Calculated properties

Cd2GdYb (Fm-3m)
functional: r²SCAN
density of states at the Fermi energy including spin-orbit interaction: 1.43 per eV per atom